First-principles data

When a (021)-oriented surface of orthorhombic CuNiS2 (Cmc21) (terminated by S over Cu and, on the other side, terminated by Cu over S) is calculated with r²SCAN, the average surface energy is 0.55 J/m² and the mean tensile surface stress τ (in-plane average) is 0.0 N/m.

We ran r²SCAN on a (10-1)-oriented surface of monoclinic CaWB3 (P21/m) (terminated by WB over B and, on the other side, terminated by B over Ca) and found that its average surface energy is 2.01 J/m² and its mean tensile surface stress τ (in-plane average) is 0.3 N/m.

We ran r²SCAN on a (010)-oriented surface of monoclinic Sr3CaSn4O12 (Pm) (terminated by 2 O over 2 Sn and, on the other side, terminated by Sr2O2 over 2 O) and found that its average surface energy is 1.33 J/m², its offset of the empty surface band minimum below the bulk CBM is 0.95 eV and its mean tensile surface stress τ (in-plane average) is 2.2 N/m.

We ran r²SCAN on a (010)-oriented surface of orthorhombic Ti3VC4 (Cmmm) (terminated by TiVC2 over Ti2C2 and, on the other side, terminated by Ti2C2 over TiVC2) and found that its average surface energy is 1.63 J/m² and its mean tensile surface stress τ (in-plane average) is 3.7 N/m.

We ran r²SCAN on a (10-11)-oriented surface of PuNi3-type YIr3 (terminated by Y over Ir and, on the other side, terminated by Ir over Y) and found that its average surface energy is 2.13 J/m² and its mean tensile surface stress τ (in-plane average) is 3.1 N/m.

We ran r²SCAN on a (100)-oriented surface of orthorhombic Ag3(NO3)2(N3) (Cmc21) (terminated by O over Ag and, on the other side, terminated by AgN3 over O) and found that its average surface energy is 0.27 J/m², its occupied surface-state level above the bulk VBM is 0.15 eV and its mean tensile surface stress τ (in-plane average) is -0.2 N/m.

We ran r²SCAN on a (11-21)-oriented surface of langasite-type La3Ga5HfO14 (terminated by 2 O over O, GaO (out of GaO2) and GaO and, on the other side, terminated by O (out of GaO2) over O) and found that its average surface energy is 1.09 J/m² and its mean tensile surface stress τ (in-plane average) is 1.4 N/m.

When a (001)-oriented surface of triclinic Ba2MoO5 (P1) (terminated by O over MoO and, on the other side, terminated by O over Ba, O and Ba) is calculated with r²SCAN, the average surface energy is 0.50 J/m², the occupied surface-state level above the bulk VBM is 1.02 eV and the mean tensile surface stress τ (in-plane average) is 0.2 N/m.

When a (010)-oriented surface of triclinic RuP2O7 (P-1) (terminated by PO over O and O and, on the other side, terminated by O over O) is calculated with r²SCAN, the average surface energy is 1.14 J/m², the occupied surface-state level above the bulk VBM is 0.35 eV, the offset of the empty surface band minimum below the bulk CBM is 0.13 eV and the mean tensile surface stress τ (in-plane average) is -0.7 N/m.

We ran r²SCAN on the (0001) surface of VFeB (P-62m) (ending in Fe3B2 over V3B and, on the other side, ending in V3B over Fe3B2) and found that its average surface energy is 3.42 J/m² and its mean tensile surface stress τ (in-plane average) is 1.7 N/m.

We ran r²SCAN on the (10-10) surface of YNi5 (P6/mmm) (ending in YNi over Ni and, on the other side, ending in Ni over 2 Ni) and found that its average surface energy is 2.08 J/m² and its mean tensile surface stress τ (in-plane average) is 1.5 N/m.

We ran r²SCAN on a (111)-oriented surface of cubic Ga8As7N (F-43m) (terminated by a half-occupied layer of Ga over 3 Ga and, on the other side, terminated by a half-occupied layer of Ga over As3N) and found that its average surface energy is 1.02 J/m² and its mean tensile surface stress τ (in-plane average) is 0.9 N/m.

When the (0001) surface of La3ZnAlS7 (P63) (ending in Al over 3 S (out of 4 S) and Zn and, on the other side, ending in S (out of 4 S) over 3 La) is calculated with r²SCAN, the average surface energy is 0.64 J/m² and the mean tensile surface stress τ (in-plane average) is 0.5 N/m.

When a (001)-oriented surface of tetragonal BaMg2InGa (I4mm) (terminated by a half-occupied layer of Ba over Ga and, on the other side, terminated by a half-occupied layer of Ba over In) is calculated with r²SCAN, the average surface energy is 0.87 J/m² and the mean tensile surface stress τ (in-plane average) is 0.1 N/m.

We ran r²SCAN on a (111)-oriented surface of cubic NdIrSi (P213) (terminated by 3 Si over Ir and, on the other side, terminated by 3 Nd over 3 Ir) and found that its average surface energy is 1.69 J/m² and its mean tensile surface stress τ (in-plane average) is 0.8 N/m.

When the (0001) surface of Cu3Cr8SnS16 (R3m) (ending in half a plane of Cr over Cu and, on the other side, ending in half a plane of Cr over Sn) is calculated with r²SCAN, the average surface energy is 0.91 J/m² and the mean tensile surface stress τ (in-plane average) is 0.8 N/m.

We ran r²SCAN on a (001)-oriented surface of orthorhombic Sc3Cu4Si4 (Immm) (terminated by Sc over 2 Cu and, on the other side, terminated by ScSi2 over Sc) and found that its average surface energy is 1.83 J/m² and its mean tensile surface stress τ (in-plane average) is 1.6 N/m.

When a (001)-oriented surface of tetragonal Ba2MgIn7 (P-4m2) (terminated by In over MgIn and, on the other side, terminated by Ba over In) is calculated with r²SCAN, the average surface energy is 0.77 J/m² and the mean tensile surface stress τ (in-plane average) is 0.1 N/m.

When the (10-1) surface of PbPt2O4 (P-1) (ending in half a plane of Pb over O) is calculated with r²SCAN, the average surface energy is 1.21 J/m² and the mean tensile surface stress τ (in-plane average) is 0.9 N/m.

We ran r²SCAN on the (110) surface of Zr5Si2Te (I4/mcm) (ending in Zr2Te2 over 2 Zr and, on the other side, ending in 2 Zr over Si) and found that its average surface energy is 1.93 J/m² and its mean tensile surface stress τ (in-plane average) is 2.3 N/m.

We ran r²SCAN+rVV10 on a (001)-oriented surface of orthorhombic Sr5Cd2Sb5F (Cmcm) (terminated by a half-occupied layer of Sr over Cd and, on the other side, terminated by a half-occupied layer of Sr over Sb) and found that its average surface energy is 0.86 J/m² and its mean tensile surface stress τ (in-plane average) is 0.3 N/m.

We ran r²SCAN on a (011)-oriented surface of orthorhombic ScZrCo2Al (Imm2) (terminated by ScCo over Al and, on the other side, terminated by ZrCo over Al) and found that its average surface energy is 1.91 J/m² and its mean tensile surface stress τ (in-plane average) is 1.2 N/m.

When a (111)-oriented surface of tetragonal CoIn3 (P42/mnm) (terminated by In over 2 In and, on the other side, terminated by 2 In over Co) is calculated with r²SCAN, the average surface energy is 0.81 J/m² and the mean tensile surface stress τ (in-plane average) is 1.8 N/m.

When a (110)-oriented surface of cubic Laves phase TaCo2 (terminated by a half-occupied layer of Co over TaCo) is calculated with r²SCAN, the average surface energy is 2.94 J/m² and the mean tensile surface stress τ (in-plane average) is 1.7 N/m.

When a (0001)-oriented surface of Ti2GeC MAX phase (P63/mmc) (terminated by Ti over C and, on the other side, terminated by Ge over Ti) is calculated with r²SCAN, the average surface energy is 2.63 J/m² and the mean tensile surface stress τ (in-plane average) is 2.0 N/m.

When the (111) surface of Ni4N (Pm-3m) (ending in 4 Ni over N and, on the other side, ending in N over 4 Ni) is calculated with r²SCAN, the average surface energy is 1.91 J/m² and the mean tensile surface stress τ (in-plane average) is 1.6 N/m.

When a (110)-oriented surface of cubic La3Au3Bi4 (I-43d) (terminated by 2 Bi over LaAu and, on the other side, terminated by LaAu over Bi) is calculated with r²SCAN+rVV10, the average surface energy is 1.08 J/m² and the mean tensile surface stress τ (in-plane average) is 0.9 N/m.

When a (20-1)-oriented surface of monoclinic Sr2Ag3Au (Cm) (terminated by Ag over SrAg and, on the other side, terminated by Au over SrAg) is calculated with r²SCAN, the average surface energy is 0.65 J/m² and the mean tensile surface stress τ (in-plane average) is 0.2 N/m.

We ran r²SCAN on a (101)-oriented surface of tetragonal LaTi2Ir2 (I4/mmm) (terminated by La over Ti and, on the other side, terminated by Ti over Ir) and found that its average surface energy is 1.80 J/m² and its mean tensile surface stress τ (in-plane average) is 1.9 N/m.

We ran r²SCAN+U on a (011)-oriented surface of weberite Na2NiCrF7 (terminated by F (out of 3 F) over F and, on the other side, terminated by 2 F (out of 3 F) over F) and found that its average surface energy is 0.60 J/m², its occupied surface-state level above the bulk VBM is 1.07 eV, its offset of the empty surface band minimum below the bulk CBM is 0.20 eV and its mean tensile surface stress τ (in-plane average) is 0.8 N/m.

When a (111)-oriented surface of monoclinic LuCu2O4 (C2/c) (terminated by O over LuO and, on the other side, terminated by O over Cu) is calculated with r²SCAN, the average surface energy is 1.40 J/m², the occupied surface-state level above the bulk VBM is 0.16 eV and the mean tensile surface stress τ (in-plane average) is 1.1 N/m.

When a (101)-oriented surface of tetragonal AgCuCdSiSe4 (I-4) (terminated by a half-occupied layer of Cd over Se) is calculated with r²SCAN, the average surface energy is 0.41 J/m² and the mean tensile surface stress τ (in-plane average) is -0.2 N/m.